| Formula | Symmetry | Theory | Remark | Frequency of the lowest Γ-point optical mode (negative values denote imaginary frequencies) [cm^-1] |
|---|---|---|---|---|
| Co3Ag2Cu2 | R3m | EAM (force field) | - | 38.88 |
| Cu2Ni3Sn2 intermetallic | Cm | MACE-MPA-0 (machine-learned potential) | - | 48.38 |
| La8Ag2Al intermetallic | C2/m | DFT-PBEsol | - | 27.80 |
| Y2SSeH2 | P-3m1 | DFT-PBEsol | - | 129.8 |
| Sc4Pd2AuGa intermetallic | R-3m | PET-OMat-S (machine-learned potential) | - | 36.19 |
| Fe2Co2Al7 intermetallic | C2/m | DFT-PBEsol | - | 134.5 |
| Au4Ag intermetallic | C2/m | SevenNet-l3i5 (machine-learned potential) | doubtful | 59.78 |
| Ni2Cu7 intermetallic | P-31m | PET-OMat-S (machine-learned potential) | - | 105.4 |
| Au3Ag5 | I-4m2 | EAM (force field) | - | 66.91 |
| HgZn2S2Se | P3m1 | PET-MAD-S 1.6+D3(BJ) (machine-learned potential) | - | 29.36 |
| TaIr4Al5 intermetallic | P4/mmm | DFT-PBEsol | - | 63.71 |
| YCuSTe | P21/c | SevenNet-0+D3(BJ) (machine-learned potential) | - | 52.47 |
| HfTeH2 | R3m | SevenNet-l3i5 (machine-learned potential) | - | 101.8 |
| V2W | P-3m1 | DFT-PBEsol | - | 195.6 |
| FePd5 intermetallic | Cmmm | DFT-PBEsol | - | 127.8 |
| Hf6AlAs2 | P-62m | DFT-PBEsol | - | 88.83 |
| Ta5NbW6 intermetallic | Immm | DFT-PBEsol | - | 118.9 |
| palladium nickel boride PdNi2B | Cmcm | PET-OMat-S (machine-learned potential) | - | 116.2 |
| AuAg2SiSe4 | I-42m | PET-MAD-S 1.6 (machine-learned potential) | - | 19.49 |
| NbW3Mo2 intermetallic | Imma | DFT-PBEsol | - | 137.5 |
| CoNi5Cu4 intermetallic | P4/mmm | EAM (force field) | - | 63.15 |
| strontium zinc bismuth antimonide SrZnBiSb | I4/mmm | PET-OMat-S (machine-learned potential) | - | -62.99 |
| MnCu3Al4 intermetallic | P4/mmm | DFT-PBEsol | - | 98.57 |
| CaMgAuIn intermetallic | C2/m | DFT-PBEsol | - | 58.72 |
| Ca2LaZn3 | P4/mmm | PET-MAD-S 1.6 (machine-learned potential) | - | 66.29 |
| BaRhB | P4/nmm | DFT-PBEsol | - | 48.59 |
| CoPtNi2 intermetallic | I4/mmm | EAM (force field) | - | 139.8 |
| FeCo2Pt5Ni2 intermetallic | P4/mmm | SevenNet-l3i5 (machine-learned potential) | - | 47.33 |
| barium iridium phosphide BaIr8P4 | I4/m | PET-OMat-S (machine-learned potential) | - | 63.20 |
| CdSnSeTe | R3m | rev-vdW-DF2 | - | 23.90 |
| lanthanum aluminum silicide La2AlSi | Pmc21 | PET-OMAD-S (machine-learned potential) | - | 56.83 |
| Fe4CoPdNi2 intermetallic | I4mm | DFT-PBEsol | - | 129.0 |